Calculated properties

formula & space group & system & theory & remark & result \\
\hline
ZrOSe & P$\bar{4}$m2, No. 115 & lattice parameters set to ZrOS values & GGA-PBEsol & - & mean nearest-neighbour (NN) spacing 2.245 Å; mean distance between the selenium site and the 2 closest atoms 2.487 Å \\
La$_2$PtAuAl$_6$ & Cm, No. 8 & under 2 GPa & GGA-PBEsol & doubtful & D(E) averaged from about 0.2 eV below to about 0.2 eV above E$_F$ 0.365 states/eV per atom \\
CdF$_2$ & - & nanosheet, uniaxially strained by +3.2% along a shortest lattice vector, transverse dimensions unchanged & HSEsol & - & theoretical energy gap 5.7 eV \\
MgCd$_2$Hg$_3$Se$_6$ & P3m1, No. 156 & - & HSE & - & theoretical minimum vertical band gap 0.668 eV \\